Calculated properties

When an O atom (neighbours Ga at 1.79 Å (which has 3 O), Ga at 1.88 Å (5 O), In at 2.26 Å (6 O); 3.21 Å from the defect) at an O vacancy (charge +1; the missing O was bonded to 2 Ga and 2 Zn; nearest metals Ga at 1.8 Å, Zn at 2.0 Å, Zn at 2.3 Å, Ga at 2.4 Å and Ga at 3.6 Å) in amorphous InGaZnO4 (cooled at 3 K/ps) is calculated with r2SCAN meta-GGA (remark: a learned potential made the glass; this form is never the stable one in HSE06), the local s spin magnetization inside the PAW sphere is 0.006 electrons and the p contribution to the atom's net spin in its projector augmented-wave (PAW) sphere is 0.048 electrons.